Calculated properties

PBEsol on HSE06 geometries gives Mg_Ga-Gaᵢ in beta-Ga₂O₃ (C2/m) (charge +1, spin 1/2, on the Ga site with 6 O at a mean 2.00 Å, about C1 symmetry, nucleus: Ga with 4 O at 1.82 to 2.21 Å and 1 Ga at 2.48 Å, part of the defect and with the most spin) (remark: this charge is never the stable one) a quadrupole coupling eQVzz/h of ⁶⁹Ga of -24.6 MHz and a net spin on the atom (in its Voronoi cell) of 0.226 electrons.
rev-vdW-DF2 gives a single Zr-for-Si substitution 2.5 Å under the mixed Ni–Si termination of NiSi(111) (axes b < a < c) (remark: a whole plane shifted sideways, so it may depend on the slab's size) a height of Zr above the clean surface's top atoms of -1.91 Å, a displacement of Zr from the lattice site of 0.59 Å, a distance from Zr to the nearest Ni of 2.44 Å, a distance from Zr to the nearest Si of 2.76 Å, a Bader charge of Zr of 1.48 e and a largest displacement of a host atom of 0.84 Å.
HSE06 on r²SCAN geometries gives a Zn atom (bonded to 4 O; 3.95 Å from the defect) at an O vacancy holding two H (charge +2; as one H on metal and a hydroxyl; the missing O was bonded to 2 Ga and 1 Zn; nearest metals Zn at 1.7 Å, Ga at 1.8 Å, Ga at 3.0 Å, Ga at 3.1 Å and Ga at 3.6 Å) in amorphous ternary oxide containing gallium and zinc in a mole ratio of 1 to 1 (remark: such values missed their lab check; a learned potential made the glass; includes a lasting rearrangement of the glass) a quadrupole coupling C_Q of ⁶⁷Zn of 22.2 MHz.
r²SCAN+rVV10 with HSE06 band edges gives Agᵢ in cubic In₃AlAs₄ (P4̄3m) (an ordered alloy, in the growth that favours it most, with chemical potentials relative to the elements of 0 eV for Ag) (remark: a lower state may be missing; not checked against measurements) a formation energy with Fermi level at valence band top (charge +1) of 0.65 eV and a formation energy with Fermi level in mid gap of 1.17 eV.
r²SCAN + T-matrix and Boltzmann transport gives Taᵢ in GaAs (charge +2, 3 unpaired electrons, no free-carrier scattering, 1e20 defects/cm³) (remark: this method missed its lab check on dopants that give free carriers; the defect's scattering is probably a little low; leaves out scattering by the defect's spin or reorientation) a lattice thermal conductivity at 300 K (with only the defect's force-constant change, as if it had no mass) of 26.4 W/(m K).
HSE06 predicts that Pᵢ in tetragonal ZrSiO₄ (I4₁/amd) (remark: a lower state may be missing; the guest may have taken a host atom's site; this method missed its lab check) has a highest stable charge of 5 e.
LAK on r²SCAN geometries predicts that an O atom (bonded to 2 In, 1 Ga and 1 Zn; 2.46 Å from the defect) at an O vacancy with two H 2.1 and 4.1 Å away (charge +2; as one H on metal and a hydroxyl; the missing O was bonded to 1 In and 2 Ga; the metals nearest to the vacant site are Ga at 2.4 Å, In at 2.5 Å, Ga at 2.6 Å, In at 3.2 Å and In at 3.3 Å) in amorphous In-Ga-Zn-O (In:Ga:Zn = 3:2:1) (remark: such values missed their lab check; a learned potential made the glass) has a quadrupole coupling C_Q of ¹⁷O of -3.58 MHz.
ωB97M-V//r²SCAN+rVV10 predicts that WF6 adsorbed on α-cristobalite SiO2(101) with 4.9 Si-H per nm² (coverage 0.61 per nm², intact) (remark: not checked against measurements) has an adsorption energy (negative if bound) of -0.27 eV.
r²SCAN on HSE06 geometries gives Rh_Ge in argutite (GeO₂) (charge +1, spin 1, about D2h symmetry, nucleus: Ge with 6 O at 1.87 to 1.95 Å, 3.47 Å from the atom with the most spin, mean of 4 alike) a quadrupole coupling eQVzz/h of ⁷³Ge of 17.9 MHz and a net spin on the atom (in its Voronoi cell) of -0.002 electrons.
PBEsol on HSE06 geometries gives Pd_Zr in monoclinic ZrO₂ (charge +2, spin 1, about C1 symmetry, nucleus: Zr with 7 O at 2.03 to 2.33 Å, 2.33 Å from the atom with the most spin) (remark: hardly checked against measurements for such a metal; a lower, rearranged state exists; the isotropic part is numerically unsure by about 3 MHz; the isotropic part lacks core polarization) an isotropic ⁹¹Zr hyperfine coupling a of 7.04 MHz.
harmonic transition-state theory on RPBE//rev-vdW-DF2 gives Al(CH₃)₂Cl(a) → Al(CH₃)Cl(a) + CH₃(a) on Al-terminated Al₃Ta(110) with 8.6 adsorbed CH₃O per nm² (1.4 nm² cell) (remark: the layer has a lower arrangement that the search missed; the surface itself rearranges; the layer rearranges into a higher form than its reference, and a lower one may exist; may be too fast, as any rise to the separated fragments isn't counted) a log10 of the reaction probability per collision from the gas (300 °C, if the layer doesn't block it) of -31.4.
rev-vdW-DF2//r²SCAN+rVV10 predicts that the etch step *Al + *OH + HF(g) + H2O(g) → *Al-F + H2O(g) + H2O(g) (HF turning OH into H2O, with H2O as the proton's relay) on α-Al₂O₃(0001) hydroxylated to a bridging OH coverage of 15.3 nm⁻² (1.37 nm² cell) (remark: not checked against measurements; a better way to the gas may need less; a surface atom is also pulled from its site) has a desorption energy of both gaseous products of 1.74 eV.